First-principles data

Crystal & Case & Functional & Remark & Defect segregation energy, E_seg, from the RhAl bulk to the boundary (negative for attraction) [eV] \\
\hline
diffusion of the interstitial H along the Σ3 (112)[1-10] symmetric tilt grain boundary in CsCl-type RhAl & - & DFT (PBEsol) & not checked against measurements & -0.97 \\
diffusion of the Rh self-interstitial along the coincidence interface of RhAl(110) with O-terminated α-quartz SiO2(0001) & matched at 10:6 surface cells, rotated by 0°, SiO2 strained by 0.9% and -1.1% & RPBE & the same calculation in r2SCAN missed its lab check; an idealized interface; metastable, as the host can rebuild around the defect; not relaxed in its magnetic state & -5.50 \\